[r2SCAN+rVV10] Ru(0001)-(2×2) with 0.25 ML of O in hcp sites, surface Ru atom (bonded to H and 9 Ru; 1.2 Å below the adsorbate-free surface's top heavy atom; one of 2 alike) beside reacted SiH3(NMe2) (split into C2H7NSi (on Ru) and 2 × H (on Ru)), coverage 0.99 per nm² (remark: other products may be lower): bonded Ru–H distance = 1.88 angstrom, shortest Ru-Ru bond distance = 2.56 angstrom, maximum Ru–Ru bond length = 2.72 angstrom
[r2SCAN+rVV10] bare RuAl (110) substrate, surface Ru atom (bonded to H, 6 Al and 4 Ru; 0.1 Å above the adsorbate-free surface's top heavy atom) beside intact adsorbed SiMe4, coverage 1.00 per nm²: bonded Ru–H distance = 2.06 angstrom, min. Ru-Al bond distance = 2.58 angstrom, longest Ru–Al bond length = 2.61 angstrom, shortest Ru-Ru bond distance = 2.97 angstrom, maximum Ru–Ru bond length = 3.03 angstrom